Computed values

Compound & Case & Theory & Hole eff. mass (directional harmonic avg.) [mₑ] \\
\hline
TiHf$_2$S$_6$ & free-standing 2D crystal, in the Hf$_2$ZrS$_6$ lattice & GGA-PBEsol & 0.215 \\